Simulation summary

formula	symmetry	case	functional	energy of formation [eV per atom]	measured
Cs2Ag3TlP2	R3m	-	r²SCAN+rVV10	-0.24	-
CsAuSe3	C2/c	-	vdW-DF3-opt2	-0.49	-
Li7Fe2O2Cl8	R-3m	-	r²SCAN+U+rVV10	-1.87	-
AgCrP2Se6	C2	-	PBE	-0.25	-
Li5Mn4O10	P1	-	r²SCAN+U	-2.13	-
Er2RhPt	P4/mmm	-	r²SCAN	-1.18	-
Gd3WO6Cl3	P63/m	-	r²SCAN	-3.09	-
Pa3Au	Cccm	no spin	r²SCAN	0.03	-
SrPd2AlGe	I4mm	-	r²SCAN	-0.74	-
CsBiHg2Cl6	Pc	-	r²SCAN+rVV10	-1.27	-
CsNiCrBr6	F-43m	-	PBE	-0.69	-
Rb2AuBi	Cmcm	-	r²SCAN+rVV10	-0.48	-
Mn2Co3NiGe2	I-42d	-	PBE	-0.21	-
Pt2Mo-type VNi2	Immm	-	r²SCAN	-0.23	-
Er3OsSi2	P63/mcm	-	r²SCAN	-0.56	-
HoMgHO2	R3m	-	r²SCAN	-2.56	-
δ-Ni5Ga3	-	-	r²SCAN	-0.36	-
Tl2Ra2O5	Ima2	-	r²SCAN	-1.69	-
TlF	F-43m	-	PBE	-1.67	TlF (Pbcm): formation enthalpy -324.7 kJ/mol (298 K)
PbLu2O4	Cmcm	-	r²SCAN	-2.99	-
RbKIn2Se4	P4/mcc	-	r²SCAN+rVV10	-1.11	-
Ti2Ni5Pt	C2/m	-	r²SCAN	-0.55	-
K2ThCl6	I4/mmm	-	r²SCAN+rVV10	-2.47	-
Hf4Mn5Fe3	Amm2	-	r²SCAN	-0.18	-
4H-SnSe2	-	-	optB86b-vdW	-0.34	SnSe2 (P-3m1): formation enthalpy -124.7 kJ/mol, or -0.4308 eV/atom (298 K)
Zr2VCo3	R-3m	-	r²SCAN	-0.21	-
Ni2SbTe2	P63/mmc	-	r²SCAN+rVV10	-0.28	-
SnSeS	P63mc	-	r²SCAN+rVV10	-0.47	-
Ca(O2)2	I41/amd	-	r²SCAN	-1.18	-
Cs2TlScF6	Fm-3m	-	r²SCAN0	-3.41	-
Cr2Te2Cl	Pnma	-	r²SCAN+rVV10	-0.70	-
CoPd2	Immm	-	PBE	0.03	-